Computed values

Ca₃O₈V₂Zn (R3̄m, #166) | SOGGA (remark: doubtful: the cell and its end members may not have kept one structure) | energy relative to the composition-weighted average of Ca₂VO₄ and Zn₂VO₄ in their Fd3̄m forms: 9.411 meV/atom